DFT results

| Compound | System | Functional | Remark | Free surface segregation energy E_seg (bulk Cu substitutional reference, as-cleaved solute site, exothermic negative) [eV] |
|---|---|---|---|---|
| Cu(Pd) Σ11 (113)/[1-10] symmetric tilt grain boundary, fcc Cu host with Pd at the boundary | one impurity atom per 0.85 nm² | DFT (r2SCAN) | not checked against measurements | -0.08 |